Computed values

MnNiAs (F-43m); r2SCAN meta-GGA; optical absorption per unit volume of a small spherical particle in water between 400 and 700 nm 12 μm²/μm³; optical absorption per unit volume of a small spherical particle in water between 700 and 1350 nm 11 μm²/μm³